DFT results

## MgNi₃Rh₃P₄ in No. 187
r2SCAN results
G: 64 GPa
Young's modulus E: 174 GPa

## (112)-oriented Ag₂BiO₃ surface in No. 34
r2SCAN results
remark: may be polar
γ_surf: 0.66 J m-2

## Ga₂AlAsTe₃ in No. 8
TASK results
theoretical direct–fundamental bandgap difference (TASK): 0.00 eV

## (101)-oriented Ta₄NiAl surface in No. 124, without spin polarization
r2SCAN results
electron work function: 4.30 eV